{"compound": "homogeneous gas reaction of MoO2F2 with CO yielding MoOF2 and CO2 by transfer of an oxygen atom", "method": "r²SCAN-D4//ωB97X-D3(BJ)", "remark": "the same calculation in ωB97M-V missed its lab check on activation energies", "enthalpic barrier at 298 K from infinitely separated reactants along the triplet reaction path [kJ/mol]": 278.5}
{"compound": "amorphous indium-zinc oxide (1:3 In:Zn)", "system": "O atom (bonded to 2 In and 2 Zn at 1.95 to 2.16 Å), defect-free, melt-quenched sample 4", "method": "r2SCAN", "remark": "such values missed their lab check; a learned potential made the glass", "¹⁷O C_Q [MHz]": 3.14, "EFG tensor asymmetry": 0.81}
{"compound": "rocksalt MgO", "system": "O vacancy defect paired with F at the O position, charge +1, atom: O with 6 Mg at 2.08 to 2.14 Å, 3.0 Å from the defect", "method": "HSE06 ΔSCF on r²SCAN geometries", "remark": "such values missed their lab check", "change in oxygen 1s binding energy from its perfect-crystal value [eV]": 0.34}
{"compound": "a free-standing (011) film of 8 cation layers cut from polar orthorhombic (Pca21) Hf0.5Zr0.5O2", "system": "polar axis c, Hf and Zr in alternate planes, with 1 × (O²⁻ added on the positive face and O²⁻ taken off on the negative face) per 37 Å² cell", "method": "r²SCAN+rVV10", "remark": "not checked against measurements", "bulk energy of the parent phase with respect to monoclinic P21/c bulk [meV per cation]": 38.7}
{"compound": "otherwise bare Si(001)-(2×1)", "system": "reaction SiH2Cl* → SiH2* + Cl* (decomposition of an adsorbed fragment; the group's Cl moves to a surface Si atom that is three or more bonds from its site, and its Si atom bonds to a surface Si atom that is two bonds from its site) at the two atoms of one dimer (Ge-SiH2Cl and Ge-Cl), in-plane supercell area 2.36 nm²", "method": "transition-state theory on r²SCAN+rVV10", "remark": "this method missed its lab check on barriers; a state with two lone dangling bonds may have a lower, spin-polarized form", "log10 of the rate coefficient for crossing the barrier, in s⁻¹, at 400 °C": 7.3, "log10 of the rate coefficient for crossing the barrier, in s⁻¹, at 600 °C": 8.3, "log10 of the rate coefficient for crossing the barrier, in s⁻¹, at 800 °C": 9.0, "log10 of the rate coefficient for crossing the barrier, in s⁻¹, at 1000 °C": 9.4}
{"compound": "AlN(10-10) with 1 ML NH2 atop surface Al and 1 ML H atop surface N (one per site)", "system": "band of the bend of NH bonded to three Al (the higher in wavenumber of 2 such; 2 modes per cell) at the reacting site before the step N-H* + HfCl4 → N-HfCl3* + HCl, 0.9 nm² per periodic cell", "method": "PBEsol", "remark": "not checked against measurements; rough, from few k-points", "in-plane IR intensity per cell (x + y) [km/mol]": 260}
{"compound": "the reaction SiI* → I* + Si* on Ni/Si-terminated NiSi(111)", "method": "harmonic transition-state theory on rev-vdW-DF2", "remark": "this method missed its lab check on barriers", "log10 k_fwd (s⁻¹) at 200 °C": 9.0, "log10 k_fwd (s⁻¹) at 300 °C": 9.6, "log10 k_fwd (s⁻¹) at 400 °C": 10.0, "base-10 logarithm of the per-site reverse rate constant in s⁻¹ at 300 °C and unit coverages": 6.3}
{"compound": "gas-phase dissociative electron attachment e⁻ + TaCl4(OiPr) → TaCl4⁻ + OiPr", "method": "ωB97M-V//ωB97X-D3(BJ)", "remark": "not checked against measurements; a ground state's spin is unsure", "reaction threshold energy from thermochemistry at 0 K [eV]": 2.20}
{"compound": "fcc Cu(111)/O/hcp Ru(0001) interface (2.7 interlayer atoms/nm²)", "system": "bottom-up sequence, lattice matching 13:12 (surface cells), largest strain 1.4%, in-plane rotation of close-packed rows 16° per successive crystal", "method": "PBEsol", "remark": "the same calculation in r2SCAN missed its lab check; an idealized interface; a lower structure may exist", "work of separation at the weakest cut [J m⁻²]": 2.65}
{"compound": "reaction Ru(C2H5)Cp(CO)2* → Ru(cyclo[CCHCHCHCH])(C2H5)(CO)2* + H* on Ru(0001) precovered with 1.9 (Cp) per nm²", "system": "slab cell with a surface area of 1.59 nm²", "method": "rev-vdW-DF2", "C-H bond length in the transition state (breaking bond) [Å]": 1.48, "magnitude of the TS imaginary frequency with the slab atoms held fixed [cm⁻¹]": 831, "net QTAIM charge on the adsorbate in the transition state [e]": -1.34, "ZPE difference between transition state and initial state [eV]": -0.16}
{"compound": "amorphous In-Ga-Zn oxide (In:Ga:Zn = 2:1:1)", "system": "O atom (bonded to 1 In, 1 Ga and 2 Zn at 1.88 to 2.15 Å), defect-free, quenched sample 7", "method": "r²SCAN with semicore states", "remark": "such values missed their lab check; a learned potential made the glass", "¹⁷O C_Q [MHz]": -2.64}
{"compound": "α-quartz SiO2", "system": "N at the O position paired with Mg at the Si position, charge +2, spin 1/2, about C1 symmetry, nucleus: Si with 4 O at 1.60 to 1.69 Å, 2.65 Å from the atom with the most spin", "method": "HSE06", "remark": "the isotropic part lacks core polarization", "²⁹Si HFC Axx (principal value of smallest magnitude) [MHz]": -73.9, "middle principal silicon-29 HFC value by magnitude [MHz]": -74.0, "largest-magnitude principal value of the ²⁹Si hyperfine tensor [MHz]": -92.5}
{"compound": "CH2C(CH)OH* → CH2C(CH)O* + H* on Rh(111)", "method": "harmonic transition-state theory on rev-vdW-DF2", "remark": "this method missed its lab check on barriers", "log10 k_fwd (s⁻¹) at 200 °C": 5.6, "log10 k_fwd (s⁻¹) at 300 °C": 6.8, "log10 k_fwd (s⁻¹) at 400 °C": 7.7, "base-10 logarithm of the per-site reverse rate constant in s⁻¹ at 300 °C and unit coverages": 7.2}
{"compound": "sinoite (Si2N2O)", "system": "N vacancy defect, total magnetization (μB): 1 for q = 0, 0 for q = -1", "method": "r2SCAN", "remark": "the same atoms are lower as another defect; this method missed its lab check", "acceptor ionization energy (0/-) [eV]": 3.02, "(0/-) CTL below the CBM [eV]": 2.61}
{"compound": "V_O with 2 added H near the a-HfO2/a-InGaZnO4 interface", "system": "2.4 Å into the a-InGaZnO4 from interface 1", "method": "HSE06", "remark": "one site in one model; includes a wider rearrangement of the stack; a lower structure may be missing; not checked against measurements", "binding energy against dissociation into 2 free H atoms (positive = bound), with charge +2 conserved [eV]": 4.83}
{"compound": "bare Cu(111) facet", "system": "reaction MoCl4* → MoCl3* + Cl* (further dissociation; following MoCl5 → MoCl4* + Cl*; the grafted Mo is bonded to three Cu of the surface), in-plane supercell area 0.88 nm²", "method": "RPBE//r²SCAN+rVV10", "remark": "not checked against measurements; a lower path may exist; the saddle may be that of another motion", "activation energy [eV]": 0.39, "reverse barrier [eV]": 0.03}